Calculated properties

tetragonal HfSiS(001)/tetragonal NiF2(100) contact
functional: r2SCAN+rVV10 with HSE06 band edges
remark: this method failed a lab check: a barrier's change between two metals on one substrate
n-SBH: 1.73 eV
p-SBH: 4.26 eV

film of Sc on 3C-SiC(110)
functional: r2SCAN with HSE06 band edges
remark: this method failed its lab check
n-SBH: 0.58 eV
p-SBH: 1.64 eV

Ru2Si on Si(111), with segregated Sn
functional: r2SCAN with HSE06 band edges
remark: this method failed its lab check
n-SBH: 0.60 eV
p-SBH: 0.52 eV

film of NbB2 on InP(110)
functional: r2SCAN with HSE06 band edges
remark: this method failed a lab check: a barrier's change between two contacts on one III–V crystal; this method failed a lab check: a barrier's change between two nitrides or other such compounds on Si or Ge
n-SBH: 0.31 eV
p-SBH: 1.03 eV